According to DFT (r2SCAN), a Sr–W defect pair (Sr_Hf–W_Hf) in monoclinic HfO2 (in the q = 0 charge state) has a Bader charge of O (one atom 1.3 Å from the defect's centre) of -1.17 e, a Bader charge of O (one atom 1.4 Å from the defect's centre) of -1.11 e, a Bader charge of O (one atom 2.4 Å from the defect's centre) of -1.18 e, a Bader charge of O (mean over 2 atoms 2.7 Å from the defect's centre) of -1.30 e, a Bader charge of O (one atom 2.8 Å from the defect's centre) of -1.33 e and a Bader charge of O (one atom 3.1 Å from the defect's centre) of -1.29 e.